DFT results

InGeTe3 in P-31m
functional: PET-OMat-S+D3(BJ) (machine-learned potential)
lowest optical phonon at the zone centre (negative if imaginary): 23.48 cm⁻¹

tetragonal Al₂SiTe in I4̄2d
functional: PBEsol
lowest optical phonon at the zone centre (negative if imaginary): 69.34 cm⁻¹

tetragonal YPt₃P in I4mm
functional: PBEsol
lowest optical phonon at the zone centre (negative if imaginary): 93.34 cm⁻¹

cubic WRu₁₂ in Im3̄
functional: PET-OMat-S (machine-learned potential)
lowest optical phonon at the zone centre (negative if imaginary): 109.1 cm⁻¹

rhombohedral Ga₄BP₅ in R3m
functional: PBEsol
lowest optical phonon at the zone centre (negative if imaginary): 60.79 cm⁻¹

tetragonal FrCdP in P4/nmm
functional: PET-MAD-S 1.6+D3(BJ) (machine-learned potential)
lowest optical phonon at the zone centre (negative if imaginary): 44.12 cm⁻¹

tetragonal Hf₂TiRh₃ in P4/mmm
functional: PET-MAD-S 1.6 (machine-learned potential)
lowest optical phonon at the zone centre (negative if imaginary): 50.54 cm⁻¹

Ta3Mo4 in R-3m
functional: EAM (force field)
lowest optical phonon at the zone centre (negative if imaginary): 111.3 cm⁻¹

monoclinic Pd₂GeO₆ in C2/m
functional: rVV10
lowest optical phonon at the zone centre (negative if imaginary): 123.2 cm⁻¹

trigonal MgIn₆Sn₂ in P3̄m1
functional: LDA
lowest optical phonon at the zone centre (negative if imaginary): 18.60 cm⁻¹

Mg2NiCu in Fm-3m
functional: EAM (force field)
lowest optical phonon at the zone centre (negative if imaginary): 140.8 cm⁻¹

tetragonal Sn₃Sb₂As in I4/mmm
functional: PET-OMAD-S (machine-learned potential)
lowest optical phonon at the zone centre (negative if imaginary): -31.17 cm⁻¹